DFT results

- cubic ZrRuFeSn in F-43m: optPBE-vdW heat of formation -0.38 eV/atom
- AgCd2AlTe4 in I-42m: DFT (PBEsol) heat of formation -0.34 eV/atom
- monoclinic K2PbSnGeTe4 in Cm: MS2 (remark: doubtful: it includes the strain energy of another functional's geometry) heat of formation -0.53 eV/atom
- rhombohedral Mg2Al3GaO8 in R-3m: AM05 (remark: doubtful: it includes the strain energy of another functional's geometry) heat of formation -2.74 eV/atom
- Pb3Te2Br2 in C2/m: hybrid DFT (HSE06) (remark: doubtful: it includes the strain energy of another functional's geometry) heat of formation -0.69 eV/atom
- trigonal AgAuCu3In in P-3m1, P-3m1 order with 0% unlike pairs: PET-OMat-S (machine-learned potential) heat of formation 0.02 eV/atom
- trigonal Zn2EuSb2 in P-3m1: MACE-MPA-0 (machine-learned potential) heat of formation -0.50 eV/atom
- tetragonal Ni4Ag in I4/m: DFT (r2SCAN) heat of formation 0.20 eV/atom
- cubic Ba2CdSeO6 in Fm-3m: MACE-MPA-0 (machine-learned potential) heat of formation -1.84 eV/atom
- monoclinic CoPtNi4 in C2/m: DFT (r2SCAN) (remark: doubtful: it includes the strain energy of another functional's geometry) heat of formation -0.06 eV/atom
- rhombohedral silver bismuth diselenide: WC (remark: doubtful: it includes the strain energy of another functional's geometry) heat of formation -0.27 eV/atom [measured: AgBiSe2 (P-3m1): formation enthalpy = -94.1 kJ/mol, or -0.244 eV/atom (298 K, EMF)]
- monoclinic C4O2S4 in P2_1/c: MACE-MPA-0+D3(BJ) (machine-learned potential) heat of formation -0.28 eV/atom
- hexagonal V2Se3Te in P-6m2: SCAN+rVV10 (remark: doubtful: it includes the strain energy of another functional's geometry) heat of formation -0.67 eV/atom
- Ca2LuRuO6 in C2/m: hybrid DFT (HSE06) heat of formation -2.57 eV/atom
- tetragonal MgZr2Pt9 in P4/mmm: DFT (r2SCAN) heat of formation -0.99 eV/atom
- YSc5SiSe3S2 in Cm: TM (remark: doubtful: it includes the strain energy of another functional's geometry) heat of formation -1.70 eV/atom
- orthorhombic FeTi2Si2 in Immm: DFT (r2SCAN) heat of formation -0.61 eV/atom
- PbCo2F6 in P-31m: r²SCAN+rVV10 (remark: doubtful: it includes the strain energy of another functional's geometry) heat of formation -2.39 eV/atom
- cubic Co5NiSe8 in F-43m: DFT (r2SCAN) heat of formation -0.34 eV/atom
- monoclinic digallium pentatelluride in C2/m: MACE-MPA-0 (machine-learned potential) (remark: doubtful: it relaxed to a cell whose proportions differ from the given one's by over 8%) heat of formation -0.10 eV/atom
- trigonal Ti2TaV3C4 in P-3m1: DFT (PBEsol) heat of formation -0.53 eV/atom
- orthorhombic Ta2NbMoSe8 in Pmm2: PET-OMat-S (machine-learned potential) (remark: doubtful: it includes the strain energy of another functional's geometry) heat of formation -0.77 eV/atom
- trigonal AuCuIn2Si4 in P3m1: PET-MAD-S 1.6 (machine-learned potential) heat of formation 0.30 eV/atom
- tetragonal Sc2AuIn in P4/mmm: mBEEF heat of formation -0.79 eV/atom
- monoclinic GePS in C2/m: SCAN+rVV10 (remark: doubtful: it includes the strain energy of another functional's geometry) heat of formation 0.05 eV/atom
- orthorhombic Co6Cu2AgAl6 in Fmmm: N12 (remark: doubtful: it includes the strain energy of another functional's geometry) heat of formation -0.25 eV/atom
- tetragonal ScZrBi in P4/nmm: RPA@r²SCAN (remark: doubtful: it includes the strain energy of another functional's geometry) heat of formation -0.58 eV/atom
- tetragonal Sr2ZrPd3Sb4 in P-4m2: DFT (r2SCAN) heat of formation -0.86 eV/atom
- monoclinic neptunium disilicide in C2/c: DFT (PBEsol) heat of formation -0.22 eV/atom
- tetragonal AgCd6Sn in P4/mmm: DFT (r2SCAN) heat of formation 0.04 eV/atom
- orthorhombic Pt4In3Tl in Fmmm: DFT (r2SCAN) heat of formation -0.31 eV/atom
- Ag2TeI6 in R-3: DFT-LDA heat of formation -0.48 eV/atom